Calculated properties

- LiMg2In [P4/mmm, #123]: r2SCAN calculated energy band gap 0.0 eV
- ScMgP8 [P-1, #2]: r2SCAN theoretical density 2.68 g/cm³, E_coh per atom 3.76 eV/atom, D(EF) 0.18 per eV per atom
- PbIn2Zr2O4 [P-3m1, #164]: PBEsol theoretical density 6.07 g/cm³, D(EF) 0.24 per eV per atom
- ScBr3Cl2 [C2/m, #12]: r2SCAN+rVV10 lowest optical phonon frequency 50 1/cm, maximum phonon frequency ω_max at Γ (with NAC) 346 1/cm
- Li2NiF4 [Imma, #74]: harmonic phonons (r2SCAN+U, with PBE+U's Born charges) softest zone-centre optic mode frequency (r²SCAN+U, negative when imaginary) 133 1/cm, highest Γ-point phonon frequency without LO-TO splitting (r2SCAN+U) 499 1/cm, min ωph(q) over cell-doubling q (r2SCAN+U, < 0 if imaginary) 70 1/cm, r2SCAN+U most negative phonon frequency (0 if no imaginary modes) 0 1/cm, maximum phonon frequency ω_max calculated with r²SCAN+U 608 1/cm, ⟨ωph⟩ (r2SCAN+U) 313 1/cm
- AgBi2 [R3m, #160]: r2SCAN average volume per atom 30 Å³/atom
- BaPbW2O8 [P2, #3]: r2SCAN net spin moment 0.0 μ_B/atom
- SrGeTeO6 [P312, #149]: r2SCAN electron band mass 0.48 mₑ